crystal & symmetry & functional & energy of mixing from CdSiO3 and CdGeO3 in the R-3 structure [meV/atom] \\
\hline
Cd$_{2}$SiGeO$_{6}$ & #146 & RPA@r2SCAN & 1.379 \\